DFT results

With optB86b-vdW, we obtain for Cd1 Mg1 Nb2 S7 (C2, #5) (remark: doubtful: it includes the strain energy of another functional's geometry) an energy relative to the composition-weighted average of Mg2Nb2S7 and Cd2Nb2S7 in their C2/m forms of 2.100 meV/atom.